DFT results

optB88-vdW//rev-vdW-DF2 gives the step in which adsorbed Mo(CH3)I3 and adsorbed H react to give adsorbed MoI3 and adsorbed CH4 on Mo(110) (remark: the same calculation in rev-vdW-DF2 missed its lab check; the path may rise further; only an estimate, as no saddle converged) an activation barrier from the separately adsorbed reactants of 0.96 eV.

RPBE//rev-vdW-DF2 predicts that the surface reaction Co(CH2CHCH2)(CO)3* + H* → Co(CO)3* + CH3CHCH2* on the Si-terminated CoSi2(111) surface (remark: an adsorbed state has a lower form, perhaps behind a barrier; the path may rise further; a lower path, on which other bonds change too, may exist; only an estimate, as no saddle converged) has an activation barrier from the separately adsorbed reactants of 1.18 eV.

RPBE//rev-vdW-DF2 gives adsorbed Si2H6 + adsorbed Cl → adsorbed SiH3SiH2 + adsorbed HCl on Si-terminated tetragonal MoSi2(112) an activation barrier from the separately adsorbed reactants of 1.63 eV.

r2SCAN+rVV10//rev-vdW-DF2 predicts that the step in which adsorbed CH3N(CH3)CHO and adsorbed O react to give adsorbed CH3N(CH3)CO and adsorbed OH on Cu(111) (remark: the same calculation in rev-vdW-DF2 missed its lab check) has an activation barrier from the separately adsorbed reactants of 0.77 eV.

r2SCAN+rVV10//rev-vdW-DF2 predicts that the step in which adsorbed NH3 and adsorbed F react to give adsorbed NH2 and adsorbed HF on Co(0001) (remark: the same calculation in rev-vdW-DF2 missed its lab check; the top lies below the separated reactants or products) has an activation barrier from the separately adsorbed reactants of 1.05 eV.

rev-vdW-DF2 predicts that the reaction W(CH3)* + O* → W(CH2)* + OH* on W(110) (remark: this method missed its lab check) has an activation barrier from the separately adsorbed reactants of 1.34 eV.

r2SCAN+rVV10//rev-vdW-DF2 predicts that the reaction Ru(Me-amd)* + O* → Ru(CH3NC(CH2)NCH3)* + OH* on Ru(10-11) (Me-amd: N,N'-dimethylacetamidinate) (remark: the same calculation in rev-vdW-DF2 missed its lab check; the barrier may be too low, as DFT didn't follow the whole path) has an activation barrier from the separately adsorbed reactants of 1.10 eV.

r2SCAN+rVV10//rev-vdW-DF2 predicts that RuF(ads) + H(ads) → Ru(ads) + HF(ads) on Al-terminated RuAl(100) (remark: the same calculation in rev-vdW-DF2 missed its lab check; an earlier saddle may be higher) has an activation barrier from the separately adsorbed reactants of 1.20 eV.